First-principles data

transition-state theory on RPBE with r2SCAN+rVV10's prefactor predicts that a single Al adatom at a B step (with a triangular microfacet), with Mg in every second site of its edge, of Al(111) (remark: the same calculation in r2SCAN+rVV10 missed its lab check on barriers; the added element's arrangement is assumed) has a rate per path of descending the step by a hop (25 °C) of 210 s⁻¹, a rate per path of descending the step by a hop (100 °C) of 27000 s⁻¹, a rate per path of descending the step by a hop (250 °C) of 6.8e+06 s⁻¹ and a rate per path of descending the step by a hop (400 °C) of 1.5e+08 s⁻¹.
DD-r2SCAN predicts that an Al dopant on a Ga site paired with a vacancy on the O sublattice in monoclinic Ga2O3 (on the O site with 3 Ga neighbours at a mean 1.91 Å and the Ga site with 6 O neighbours at a mean 2.00 Å, net spin 0 μB at charge +2 and 1 μB at charge +1, in a metastable form at charge +2) (remark: one charge is never the lowest (negative U); the pair isn't bound at some charges) has a transition level above valence band (+2/+1) of 3.87 eV and a transition level below conduction band (+2/+1) of 1.67 eV.